Calculated properties

[r2SCAN+D3(BJ)] Cd4 Hg3 Mg1 S8 (space group P3m1), Sb_Hg center (site 3 of 3), 1-in-9 replacement (remark: doubtful: the moment doesn't fit the electron count, so bands are partly filled on this k-mesh): M_tot per cell = 0.556 Bohr magnetons, maximum local spin moment = 0.184 Bohr magnetons